crystal & space group & system & functional & workfunction [eV] \\
\hline
ScNbC2 & R-3m & (11-20) surface, 4.8 Å film & GGA-PBEsol & 3.84 \\